compound  space group  case  functional  remark  result
PbZrO3  Pbam  Bi on Zr's site  r2SCAN  -  number of unpaired electrons in the 0 charge state 1; number of unpaired electrons in the -1 charge state 0.0; number of unpaired electrons in the -3 charge state 0.0
Mg3CdTe4  P-43m  Si_Mg, ordered alloy  r2SCAN+rVV10  -  number of unpaired electrons in the +2 charge state 0.0; number of unpaired electrons in the +1 charge state 1; number of unpaired electrons in the 0 charge state 0.0; number of unpaired electrons in the -1 charge state 1; μ_Si in the PAW sphere at defect charge state q = +1 0.17 μB; μ_Si in the PAW sphere at defect charge state q = -1 0.22 μB
cubic La2O3  Ia-3  interstitial Pd  r2SCAN  the spin is unsure; a lower state may be missing  number of unpaired electrons in the +4 charge state 0.0; number of unpaired electrons in the +3 charge state 1; number of unpaired electrons in the +2 charge state 0.0; number of unpaired electrons in the 0 charge state 0.0; number of unpaired electrons in the -3 charge state 1; μ_Pd in the PAW sphere at defect charge state q = +3 0.47 μB
MgZn3Se4  P-43m  W_i, ordered alloy  r2SCAN  the spin is unsure; a lower state may be missing  number of unpaired electrons in the +3 charge state 3; number of unpaired electrons in the +2 charge state 2; number of unpaired electrons in the +1 charge state 1; μ_W in the PAW sphere at defect charge state q = +3 2.38 μB; μ_W in the PAW sphere at defect charge state q = +2 1.59 μB; μ_W in the PAW sphere at defect charge state q = +1 0.81 μB
Pb2ZrTiO6  R3m  Ni_Zr  r2SCAN  -  number of unpaired electrons in the 0 charge state 0.0; number of unpaired electrons in the -2 charge state 2; number of unpaired electrons in the -4 charge state 0.0
zinc-blende AlSb  -  Au_i  r2SCAN+rVV10  a lower state may be missing  number of unpaired electrons in the +1 charge state 0.0; number of unpaired electrons in the 0 charge state 1; number of unpaired electrons in the -1 charge state 0.0
GaAlSb2  P-4m2  Pt_Ga, ordered alloy  r2SCAN+rVV10  the spin is unsure  number of unpaired electrons in the -2 charge state 1; μ_Pt in the PAW sphere at defect charge state q = -2 0.26 μB
zircon-type ZrSiO4  -  Mn_Si  r2SCAN  -  number of unpaired electrons in the +2 charge state 1; number of unpaired electrons in the +1 charge state 2; number of unpaired electrons in the 0 charge state 3; number of unpaired electrons in the -1 charge state 4; number of unpaired electrons in the -2 charge state 5; μ_Mn in the PAW sphere at defect charge state q = +2 1.01 μB